initially bare Cu2O(111), after replacing 7.3 O per nm² by 2 Cl each, 1.24 nm² cell by r2SCAN+rVV10 (remark: a rebuilt layer, which a real surface needn't reach; from a provisional projection) → mean ICOHP of the intact back bonds to Cu, O before the modification (surface Cu bonded to 1 Cl of the added atoms) -0.99 eV, mean ICOHP of the intact back bonds to Cu, O after the modification (surface Cu bonded to 1 Cl of the added atoms) -0.93 eV